compound; symmetry; theory; net spin moment [μB/atom]
tetragonal Ti2GeO6; I4_1/amd, tetragonal; HSEsol; 0.0
trigonal Nb4V6Pt5B18; P-3m1, trigonal; r2SCAN meta-GGA; 0.0
orthorhombic CaY3MgInSe8; Pmn2_1, orthorhombic; r2SCAN+rVV10; 0.0
Mg8Hg23BPS31; Cm; HSEsol; 0.0